Calculated properties

r2SCAN+rVV10 predicts that BaH2At in Fmmm has an energy above the ground-state hull of 25 meV per atom, a density of 5.41 g/cm^3 and a ΔE_f with SOC of -0.918 eV per atom. r2SCAN+rVV10 predicts that Cl8Sr2TlY in P2/m, monoclinic has an energy above the ground-state hull of 84 meV per atom, an atomization energy per atom of 4.26 eV per atom, a density of 3.30 g/cm^3 and a ΔE_f with SOC of -2.490 eV per atom. DFT (r2SCAN) predicts that Al2S3 in Fddd, orthorhombic has an electron DOS mass m_de of 0.98 m0, a conduction band effective density of states N_c at 300 K of 2.4e+19 per cm³, an energy separation to the next conduction band of 0.00 eV, a m_h* of 0.96 m0, a density of states effective mass of holes of 3.1 m0 and a N_v at 300 K of 1.3e+20 per cm³. DFT (r2SCAN) gives BaCa2Ge2Zn2 in R-3m, rhombohedral an interband imaginary permittivity ε″ at 0.5 eV of 9.8, an interband imaginary permittivity ε″ at 0.75 eV of 15, an interband imaginary permittivity ε″ at 1 eV of 17, an interband imaginary permittivity ε″ at 1.25 eV of 12, an interband imaginary permittivity ε″ at 1.5 eV of 9.4 and an interband imaginary permittivity ε″ at 2 eV of 16. r2SCAN+rVV10 gives BaCuNiSr in R3m, rhombohedral (remark: metallic, and in good metals electrons carry most of the heat) a B/G ratio of 2.59, a longitudinal sound velocity of 2.79 km s⁻¹, a transverse elastic wave velocity v_t of 1.41 km s⁻¹, an average acoustic velocity of 1.58 km s⁻¹, a T_Debye of 149 K and a κ_L,min of 0.31 W m⁻¹ K⁻¹. DFT (r2SCAN) gives CuF5Sn in C2/c, monoclinic a pressure derivative of the band gap of 0.4 meV/GPa, a calculated band gap volume deformation potential of -0.01 eV, a calculated derivative of the smallest direct gap with respect to ln V of -0.08 eV and a bulk modulus (K) of 23.7 GPa. r2SCAN shifted to the HSE06 gap predicts that KO2Sb in C2/c, monoclinic has a n_b(589 nm) of 1.88, a n (λ = 589 nm, E at 23° to a) of 1.98 and a n at 589 nm along the indicatrix axis 12° from the crystallographic c axis of 2.08. r2SCAN+SOC predicts that BeHg3S4 in I-42m, tetragonal has a valence-band spin splitting Δ_v of 0.00 meV, a VB spin-splitting coefficient α of 0.21 eV Å and a spin-orbit-induced spin splitting in the conduction band of 0.00 meV. DFT (r2SCAN) predicts that AsS4Sc4 in I4/m, tetragonal has a bulk elastic modulus of 79 GPa. r2SCAN+rVV10 shifted to the HSE06 gap gives MgTe in R-3m, rhombohedral a direct absorption onset at α = 1 μm⁻¹ of 3.52 eV, a calculated E_onset − E_g of 0.25 eV, a direct absorption onset at α = 10 μm⁻¹ of 4.19 eV, a linear absorption coefficient (direct transitions, 589 nm) of 0.00 per μm and a photovoltaic efficiency limit of a 0.5 μm film from direct optical transitions of 1.2 %. DFT (r2SCAN) predicts that La2YNi in Pnma has an enthalpy of formation of -0.2 eV per atom. r2SCAN+rVV10 gives C21H21ClSn in R3 a principal component of the electric field gradient at the tin site of 39.5 ×10²¹ V/m², a (V_xx − V_yy)/V_zz at the Sn site of 0.00, a principal component of the electric field gradient at the chlorine site of 15.6 ×10²¹ V/m², a (V_xx − V_yy)/V_zz at the Cl site of 0.00, a magnitude of e²qQ/h at the Cl site of 30.8 MHz and a position of the highest-frequency peak in the chlorine NQR spectrum of 15.4 MHz. hybrid DFT (HSE06) gives C14H14N2O2S in P-1, triclinic a calculated band-gap energy of 3.5 eV. DFT (r2SCAN) gives CoRh4Sc5 in P4/mmm, tetragonal (remark: metallic, and in good metals electrons carry most of the heat) a B/G ratio of 2.10, a longitudinal sound velocity of 5.68 km s⁻¹, a transverse elastic wave velocity v_t of 3.07 km s⁻¹, an average acoustic velocity of 3.42 km s⁻¹, a T_Debye of 402 K and a κ_L,min of 1.0 W m⁻¹ K⁻¹. r2SCAN+U shifted to the HSE06 gap predicts that gillespite I (BaFeO10Si4) has a n_o(589 nm) of 1.63 and an index of refraction for c-polarized light (589 nm) of 1.65. Experiment gives BaFeO10Si4 (P4/ncc) a refractive index of 1.621 (gillespite, at 589 nm, in the basal plane) and a refractive index of 1.619 (gillespite, at 589 nm, along c). DFT (r2SCAN) predicts that Au4BiSb in F-43m, cubic has a volume-specific absorption cross-section σ_abs/V of a small sphere in H₂O (400–700 nm) of 9.1 μm²/μm³ and a volume-specific absorption cross-section σ_abs/V of a small sphere in H₂O (700–1350 nm) of 4.9 μm²/μm³. hybrid DFT (HSE06) gives C20H14F4O4 in P-1, triclinic a calculated min. direct gap of 3.03 eV and a calculated E_gap with SO coupling of 3.01 eV. DFT (r2SCAN) predicts that B4La2Ru5 in Fmmm, orthorhombic has an interband imaginary permittivity ε″ at 0.5 eV of 79, an interband imaginary permittivity ε″ at 0.75 eV of 69, an interband imaginary permittivity ε″ at 1 eV of 38, an interband imaginary permittivity ε″ at 1.25 eV of 22, an interband imaginary permittivity ε″ at 1.5 eV of 16 and an interband imaginary permittivity ε″ at 2 eV of 14. DFT (r2SCAN) predicts that B2CaLaNi2Pt6 in Cmmm, orthorhombic has a bulk modulus (K) of 174 GPa. DFT (r2SCAN) gives Sc3Se in Pnma, orthorhombic a Sc 3d orbital occupancy per atom of 1.9, an occupied Sc 3d band centre relative to E_F of -1.25 eV, a Se 4p orbital occupancy per atom of 4.7 and an occupied Se 4p band centre relative to E_F of -5.28 eV. r2SCAN+U predicts that CaCoMg30O32 in P4/mmm, tetragonal has a bulk elastic modulus of 165 GPa. DFT (r2SCAN) predicts that MgZr2Sn in I4/mmm has a λ at the reflectance dip of 440 nm and a reflectance at the dip of 46 %. r2SCAN+U+rVV10 shifted to the HSE06 gap gives CuMn2O6 in P-31m, trigonal a n_o(589 nm) of 3.82 and an index of refraction for c-polarized light (589 nm) of 2.58. r2SCAN+rVV10 predicts that BaCeCl8Na2 in P2/m, monoclinic has an effective hole mass along a direction 5° from the a axis of 0.45 m0 and a hole effective mass at 5° from the normal to the ab plane of 7.1 m0. r2SCAN+U+rVV10 shifted to the HSE06 gap gives Cl6CrGd in C2, monoclinic a refractive index along c* at a wavelength of 589 nm of 1.86, a refractive index for 589 nm light polarised parallel to the a-axis of 1.90 and a n_b(589 nm) of 1.91. DFT (r2SCAN) predicts that O6Pb2Pt in Pnnm, orthorhombic has an energy separation between the two highest valence bands of 0.00 eV. r2SCAN+rVV10 shifted to the HSE06 gap gives C16H30Al2N2O2 in P-1, triclinic a n(0) of 1.68, an electronic contribution to the dielectric constant of 2.83, an index of refraction n for 589 nm light of 1.73, an optical birefringence (λ → ∞) of 0.234, an optical anisotropy Δn (589 nm) of 0.297 and an Abbe number V_d of 19. r2SCAN+rVV10 predicts that Br3H2INp2 in P3m1, trigonal has an enthalpy of formation of -1.5 eV per atom. hybrid DFT (HSE06) predicts that O3SrTi in P63/mmc, hexagonal has a calculated band-gap energy of 3.3 eV. In the lab, O3SrTi (Pm-3m) shows a band gap of 3.2 eV (bulk). r2SCAN shifted to the HSE06 gap gives Bi7O24SrTi6 in P1, triclinic a n(589 nm) at 35° from the b axis of 2.52, a n (λ = 589 nm, E at 44° to a) of 2.64 and a n (λ = 589 nm, E at 46° to a) of 2.74. DFT (r2SCAN) gives AlAuCaIn in Cmc21, orthorhombic a magnitude of e²qQ/h at the In site of 70.6 MHz, a position of the highest-frequency peak in the indium NQR spectrum of 11.4 MHz, a principal component of the electric field gradient at the aluminum site of 1.79 ×10²¹ V/m², a (V_xx − V_yy)/V_zz at the Al site of 0.31, a magnitude of e²qQ/h at the Al site of 6.36 MHz and a position of the highest-frequency peak in the aluminum NQR spectrum of 1.87 MHz. DFT (r2SCAN) predicts that Mn2CoRhAs2 in Pm has a net magnetic moment μ of 1.1 Bohr magnetons per atom.